Calculated properties

We ran DFT-HSE06 on C_Si near the 4H-SiC(11-20)/SiO2 interface (a-SiO2 side, 0.6 Å from interface 2, local coordination 1 C + 3 O) (remark: one site in one model; a metastable level; this method missed its lab check; includes rebonding) and found that its vertical +1-to-0 level measured from the valence band maximum of 4H-SiC is 1.76 eV, its E_rel (q: +1 → 0, after the vertical transition) is 1.52 eV and its ΔQ (+1/0) is 6.0 amu^½ Å.

When an interstitial H atom close to the interface between Al2O3 and 4H-SiC(0001) (depth 5.1 Å into 4H-SiC measured from interface 2, the (000-1) C face of 4H-SiC facing Al2O3, 1 C and 1 Si bonding partners at charge +1, 3 Si at charge -1) is calculated with DFT-HSE06 (remark: one site in one model; a metastable level; this method missed its lab check; includes rebonding), the vertical 0-to-+1 level measured from the valence band maximum of 4H-SiC is 1.66 eV, the E_rel (q: 0 → +1, after the vertical transition) is 0.64 eV and the ΔQ (+1/0) is 4.0 amu^½ Å.